Calculated properties

compound  symmetry  case  theory  theoretical band gap [eV]
SnGeSSe$_{3}$  P2$_{1}$/m  +1.5% (100) biaxial strain  HSE06+D3  1.07